## TiMnCo₄ [No. 216]
GGA-PBEsol results
density of states within about 0.4 eV of the Fermi energy: 1.175 states/eV per atom
spin polarization around the Fermi energy: -39.75 %
largest on-site spin moment: 3.378 Bohr magnetons

## Al₅As₂Sb₃ [No. 160]
SOGGA results
remark: doubtful
orientationally averaged electronic relative permittivity εr,∞: 11.72
static refractive index n(0) averaged over directions: 3.423

## Mg₅MnS₆ [No. 12], neutral Fᵢ defect, 36-atom cell
SCAN+rVV10 results
net magnetic moment of the simulation cell (spin only): 14 Bohr magnetons
largest on-site spin moment: 4.427 Bohr magnetons

## WAs₂ [No. 12], Re(W) defect, 1 in 12
HSE results
energy of substitution: 0.23 eV